Simulation summary

At the MACE-MPA-0 (machine-learned potential) level, Ca6S5Se in C2/m (-1% uniaxial strain along [100]) shows a volume of 23.8 Å³/atom.
According to rMS-RPBEl, tetragonal NiCuSrP2 in I-4m2 has a volume of 16.0 Å³/atom.
At the PET-OMat-S (machine-learned potential) level, CrPdFe2Ni2 in Imm2 (remark: not the ground state) shows a volume of 12.4 Å³/atom.
According to optB86b-vdW, Hf2PdNi3Al2 in P-4m2 has a volume of 14.5 Å³/atom.
According to PET-OMat-S (machine-learned potential), cubic SnIrRuMg in F-43m has a volume of 15.9 Å³/atom.
According to r2SCAN, tetragonal CuPtW in P4/nmm ((110) biaxial strain, ε = +1%) has a volume of 14.3 Å³/atom.
According to HSE06, Mo2Si3C5 in R3m has a volume of 11.2 Å³/atom.
At the SCAN+rVV10 level, trigonal Ga5InP6 in P31m shows a volume of 20.9 Å³/atom.
At the HSE06 level, monoclinic ordered SrBr1.75Cl0.25 in Pm shows a volume of 35.3 Å³/atom.
According to SevenNet-0 (machine-learned potential), tetragonal Sn8Rh3Ru in P422 has a volume of 20.3 Å³/atom.
At the rVV10 level, trigonal ordered TiS0.5Se1.5 in P-3m1 shows a volume of 21.7 Å³/atom.
According to r2SCAN, orthorhombic ordered Nb0.5Ta0.5B in Pmc21 has a volume of 11.3 Å³/atom.